DFT results

HSE06 with spin-orbit coupling predicts that tetragonal bismuth oxytelluride (I4/mmm) has a Weyl node separation (nodes closest to E_F, HSE06) of 0.00 Å⁻¹ and a base-10 logarithm of the electron carrier concentration per cubic centimeter at 300 K, calculated with the HSE06 hybrid functional of 18.5.

HSE06 with spin-orbit coupling predicts that orthorhombic AuCa2N (Cmcm) has a Weyl node separation (nodes closest to E_F, HSE06) of 0.00 Å⁻¹ and a base-10 logarithm of the electron carrier concentration per cubic centimeter at 300 K, calculated with the HSE06 hybrid functional of 20.0.

HSE06 with spin-orbit coupling predicts that trigonal Bi3Te2S (P-3m1) has a Weyl node separation (nodes closest to E_F, HSE06) of 0.00 Å⁻¹ and a base-10 logarithm of the electron carrier concentration per cubic centimeter at 300 K, calculated with the HSE06 hybrid functional of 19.3.